First-principles data

| crystal | system | functional | remark | result |
|---|---|---|---|---|
| unpassivated, adsorbate-free Si(001) surface, 2×1 | reaction Si2H6(g) → Si2H5* + H* (dissociative adsorption) at neighbouring atoms of two dimers in one row (bare Si and bare Si), lateral cell area of 2.36 nm² | transition-state theory on HSE06-D3(BJ)//r2SCAN+rVV10 | r2SCAN+rVV10 missed its lab check on barriers | log10 of the rate constant in s⁻¹ from the adsorbed state at 1000 °C 10.7 |
| amorphous SiO₂ slab with an areal density of 4.1 OH per nm² | etch step (*O)SiF3 + HF(g) + HF(g) → *OH + HF(g) + SiF4(g) (HF breaking the last Si-O back bond, with a second HF as the proton's relay; once the site has reacted with 2 HF), initial Si site coordination: 3 F at 1.57/1.57/1.57 Å + 1 O at 1.59 Å, A_cell = 1.45 nm² | transition-state theory on RPBE//r2SCAN+rVV10 | r2SCAN+rVV10 missed its lab check on barriers; a higher saddle may lie on the way; a lower path may exist; one patch of a glass that a learned potential made; one site of one small amorphous model; the surface is metastable, as it has a lower form | log10 of the rate constant (s⁻¹) from the adsorbed state at 25 °C -15.0; log10 of the rate constant (s⁻¹) from the adsorbed state at 250 °C -3.6; log10 of the rate constant (s⁻¹) from the adsorbed state at 600 °C 2.4 |